Within SevenNet-0 (machine-learned potential), Rb$_2$Ca$_2$SbBi [P4mm, No. 99] (uniaxially strained by +1.5% along [100]) is found to have a cell volume per atom of 43.6 Å3/atom.